Q: What does r2SCAN shifted to the HSE06 gap give for LiLaZr2N4 (space group Cmcm, no. 63)?
A: The refractive index na at 589 nm is 3.72, the index of refraction along b at a wavelength of 589 nm is 3.18 and the nc(589 nm) is 3.02.